| compound | space group | system | theory | energy separation between the deepest defect level and the nearest band edge [eV] | donor energy level below the bottom of the conduction band [eV] | acceptor ionization energy [eV] | defect formation energy of interstitial hydrogen in the +1 charge state for E_F at the top of the valence band [eV] |
|---|---|---|---|---|---|---|---|
| Ag3InGa2Se6 | I-4, no. 82 | H_i | r2SCAN+rVV10, against HSE06's band edges | 0.11 | 0.11 | 1.15 | 0.78 |